{"formula": "bulk rock salt (Fm-3m) AlN", "xc": "PBEsol on r²SCAN+rVV10 geometries", "remark": "not checked against measurements", "relative energy (bulk P63mc wurtzite taken as zero) [meV per cation]": 207.2}